## Na2ScO6Br in R-3, no. 148
SOGGA results
computed band gap E_g: 0.89 eV